Computed values

| Compound | Symmetry | Case | Method | Remark | Result | measured |
|---|---|---|---|---|---|---|
| SnAg$_8$Sc$_{10}$Si | I4/mmm | - | PET-MAD-S 1.6 (machine-learned potential) | - | G$_H$ 26.50 GPa; polycrystalline Young's modulus (Hill) 71.29 GPa; highest Γ-point phonon frequency of the simulation cell 246.3 1/cm; mixing enthalpy with respect to P4/mmm Sc$_5$Ag$_4$Si and P4/mmm Sc$_5$Ag$_4$Sn 8.449 meV atom⁻¹; Voigt-Reuss-Hill Poisson ratio ν$_{VRH}$ 0.345; isotropic aggregate V$_P$ 4.312 km s⁻¹ | - |
| Y$_4$Ba$_3$O$_9$ | R3 | yttrium-site gold (site 4 of 4), 25% Au | OFR2 | - | net spin magnetization integrated over the cell 2 μB; max. atomic spin moment m$_s$ 0.799 μB | - |
| BaSi2 | P4332 | As substituting for Si, 1 in 16 | DFT-HSE06 | doubtful: it includes the strain energy of another functional's geometry | substitutional energy -0.31 eV | - |
| CuAuRh$_2$Mg$_4$ | R$\bar{3}$m | neutral gold vacancy, 32-atom cell | r²SCAN-L | - | DOS within ~0.4 eV of E$_F$ 0.377 states/eV per atom | - |
| lutetium polonide (LuPo) | Fm$\bar{3}$m | (110) face, 6.5 Å film | DFT-r2SCAN | doubtful | DOS within ~0.2 eV of E$_F$ 0.823 states/eV per atom | - |
| NiYSi | I4$_1$md | nickel-site copper, 1 in 10 | DFT-r2SCAN | - | DOS within ~0.4 eV of E$_F$ 0.645 states/eV per atom | - |
| Pd2AuSn4 | R-3m | (0001) surface, 9.2 Å film | DFT-r2SCAN | - | DOS within ~0.2 eV of E$_F$ 0.614 states/eV per atom | - |
| NbYAsO | P4/nmm | neutral arsenic vacancy, 32-atom cell, from the pure elements | DFT-HSE06 | doubtful: it includes the strain energy of another functional's geometry | formation energy 3.08 eV | - |
| La2FeZnC | P4/mmm | Ni substituting for Zn, 1 in 6 | DFT-HSE06 | doubtful: the cells may be in different spin or electronic states, so their differences needn't come from the stated change | DOS within ~0.4 eV of E$_F$ 0.526 states/eV per atom | - |
| Al3B2As5 | Cm | neutral As vacancy (next to 1 B), 30-atom cell, from the pure elements | DFT (LDA) | doubtful: it includes the strain energy of another functional's geometry | formation energy 3.37 eV | - |
| PtIr | R$\bar{3}$m | - | DFT-r2SCAN | - | cell length a 2.758 angstrom; c lattice constant 27.00 angstrom; mass per unit volume 21.70 g/cm3; mean nearest-neighbour distance 2.708 angstrom; minimum atomic pair distance r$_{min}$ 2.659 angstrom | - |
| BaAl2Te4 | P4/nbm | - | HISS | - | computed E$_g$^dir 2.594 eV | - |
| YTaGe | P4/nmm | (100) surface, 10.0 Å film | HSEsol+SOC | doubtful: it includes the strain energy of another functional's geometry | surface formation energy 2.04 J m⁻² | - |
| NiHf$_3$Ge$_2$ | Pnma | (001) face, 10.2 Å film | DFT-PBEsol | - | surface formation energy 1.99 J m⁻² | - |
| PbS | P63/mmc | (11-20) surface, 6.1 Å film | DFT (LDA) | - | vacuum work function 4.63 eV | PbS (Fm-3m): work function = 4.8 eV |
| In$_3$Sc$_{10}$Sb$_3$ | P$\bar{6}$2m | - | DFT (LDA) | - | DOS within ~0.4 eV of E$_F$ 0.870 states/eV per atom | - |